DFT results

According to GGA-PBEsol, Cr4Mn5Sn2 in R-3m has a density of 8.88 g cm⁻³ and a N(E_F) of 0.82 per eV per atom.
At the GGA-PBE level, IrAgF8 in P4/nmm, tetragonal shows a net magnetic moment μ of 0.00 μB per atom.
At the r2SCAN+U+rVV10 level, NaNiPO4·3H2O in P3, trigonal (remark: the magnetic order is undecided) shows a net magnetic moment μ of 0.12 μB per atom.
According to r2SCAN+U, nickel metavanadate in C2/c, monoclinic has a ΔH_f of -2.11 eV atom⁻¹.
At the r2SCAN+U level, NiSnF4 in Fdd2 shows a net magnetic moment μ of 0.00 μB per atom.
At the r2SCAN+rVV10 level, Th2CS2 in P-3m1, trigonal shows a density of 7.20 g cm⁻³, an energy above the lowest-energy combination of other phases of 382 meV per atom and a cohesive energy (E_coh) of 6.66 eV atom⁻¹.
At the r²SCAN level, barium tellurate in C2/c, monoclinic shows a density of 5.36 g cm⁻³, an energy above the lowest-energy combination of other phases of 9 meV per atom and a cohesive energy (E_coh) of 4.55 eV atom⁻¹.
At the HSE level, La5NaS8 in I-4, tetragonal shows a calculated energy gap of 2.85 eV.